First-principles data

tetragonal Fe2GeO5 (P42/mbc, no. 135), (101)-oriented surface | DFT-r2SCAN | surface energy 1.15 J m-2
tetragonal RbTiF4 (P4/nmm, no. 129), (201)-oriented surface | DFT-r2SCAN | surface energy 0.42 J m-2
orthorhombic BaV2S5 (Pmmn, no. 59), (001)-oriented surface | r2SCAN+rVV10 | surface energy 0.38 J m-2
orthorhombic Cs2MgAu4 (Pnma, no. 62), (101)-oriented surface | DFT-r2SCAN | surface energy 0.29 J m-2
RbPO3 (Cmcm), (111) surface | DFT-r2SCAN | surface energy 0.04 J m-2
tetragonal Ti2RuCu2 (I4/mmm, no. 139), (001)-oriented surface | DFT (LDA) | surface energy 2.47 J m-2
cubic cesium sulfide (Fm-3m, no. 225), (111)-oriented surface | DFT-r2SCAN | surface energy 0.15 J m-2
Li2Ca2NdLuF12 (P3), (11-21) surface | DFT-r2SCAN | surface energy 0.76 J m-2
hexagonal Ti2Cu3Al (P63/mmc, no. 194), (10-10)-oriented surface | DFT-r2SCAN | surface energy 1.97 J m-2
Li3Pt6Al (Cmmm), (021) surface | DFT-r2SCAN | surface energy 1.40 J m-2
trigonal ScW2Re2C4 (P3m1, no. 156), (01-12)-oriented surface | DFT-r2SCAN | surface energy 2.79 J m-2
rhombohedral Ca3LaSb3 (R3c, no. 161), (01-12)-oriented surface | r2SCAN+rVV10 | surface energy 0.87 J m-2
MoMn2C (Pnma), (001) surface | DFT-r2SCAN | surface energy 2.33 J m-2
orthorhombic Mn2RhPt (Pmmm, no. 47), (102)-oriented surface | DFT-r2SCAN | surface energy 2.12 J m-2
Heusler Co2TiGe, (331)-oriented surface | DFT-r2SCAN | surface energy 2.40 J m-2
orthorhombic Sc2Mn3Co (Cmcm, no. 63), (110)-oriented surface | DFT-r2SCAN | surface energy 1.60 J m-2
rhombohedral MnTe6O13 (R-3, no. 148), (11-20)-oriented surface | r2SCAN+U | surface energy 0.41 J m-2
trigonal K2Na7Sb3 (P-3m1, no. 164), (10-13)-oriented surface | DFT-r2SCAN | surface energy 0.38 J m-2
orthorhombic KNaMoO4 (Pnma, no. 62), (001)-oriented surface | DFT-r2SCAN | surface energy 0.32 J m-2
orthorhombic Zn2NCl (Pna21, no. 33), (110)-oriented surface | DFT-r2SCAN | surface energy 0.71 J m-2
orthorhombic cobalt diselenide (Pbca, no. 61), (010)-oriented surface | DFT-r2SCAN | surface energy 0.44 J m-2
orthorhombic NbCr2C2 (Cmcm, no. 63), (132)-oriented surface | DFT-r2SCAN | surface energy 2.27 J m-2
ZrTi3CrMn3Fe4 (Cm), (20-3) surface | DFT-r2SCAN | surface energy 2.31 J m-2
monoclinic Ba2Fe3RuGe4 (C2, no. 5), (100)-oriented surface | DFT-r2SCAN | surface energy 0.90 J m-2
monoclinic Mn8CuAl3B8 (P2/m, no. 10), (110)-oriented surface | DFT-r2SCAN | surface energy 2.08 J m-2
orthorhombic Y6Fe2Ga (Immm, no. 71), (110)-oriented surface | DFT-r2SCAN | surface energy 1.06 J m-2
CuBeO2 (P42/mmc), (100) surface | DFT-r2SCAN | surface energy 1.28 J m-2
tetragonal InGe2Sb (I-42d, no. 122), (116)-oriented surface | r2SCAN+rVV10 | surface energy 0.71 J m-2
orthorhombic magnesium tetraborate (Ama2, no. 40), (100)-oriented surface | r2SCAN+rVV10 | surface energy 0.70 J m-2
HfTi2Ni9 (P63/mmc), (10-11) surface, no spin | DFT-r2SCAN | surface energy 2.47 J m-2
Ca6Mg3Al (P21/m), (11-2) surface | DFT-r2SCAN (remark: perhaps lowered by a distortion) | surface energy 0.69 J m-2
hexagonal Co2BeB (P-6m2, no. 187), (0001)-oriented surface | DFT-r2SCAN | surface energy 2.29 J m-2